Simulation summary

Formula	Symmetry	System	Functional	Volume [Å³/atom]
Ti6ZnSi	P-6m2	-	PBEsol	15.3
CaPbTi2O6	P4mm	-	OFR2	12.0
Cd2SnPbGe2P2As2	P1	-1.6% biaxial strain in the (100) plane	r2SCAN	24.0
SrCa2As2	P-3m1	-	PET-OMat-S (machine-learned potential)	31.1